Calculated properties

r²SCAN gives intermetallic Rh₂AuSn₄ in C2/m a total magnetic moment per atom of 0.0 Bohr magnetons per atom.
r²SCAN gives intermetallic Ni₅Zn in Cmmm a shear modulus of elasticity of 88 GPa and a Young's modulus of elasticity of 230 GPa.
LDA gives Mo₅GeB₂ in I4/mcm a calculated band gap of 0.0 eV.
r²SCAN+U predicts that Y2MnFeO6 in P21/c has a shear modulus of elasticity of 85 GPa and a Young's modulus of elasticity of 220 GPa.
r²SCAN predicts that the (0001) surface of Ca3Pd7B2 in R-3m has an Ead (intact H₂S, r2SCAN) of -0.85 eV.
r²SCAN+rVV10 gives ZrSe₂S in P2₁/m a calculated band gap of 0.8 eV.
r²SCAN gives intermetallic TcAl₄ in Cm a total magnetic moment per atom of 0.0 Bohr magnetons per atom.
r²SCAN gives C14 MgZn₂(10-11) surface an E_surf of 1.0 J m-2.